DFT results

SOGGA gives Ni2GaAl (Fm-3m) a volume per atom of 11.7 A^3/atom.